Within r²SCAN+D3(BJ), CuAu-ordered GaAlN₂ (P4̄m2, No. 115) is found to have a computed energy gap of 3.4 eV.
Within GLLB-SC, Tl3TeBr (C2/m) (-3% biaxial strain in the (100) plane) is found to have a computed energy gap of 1.3 eV.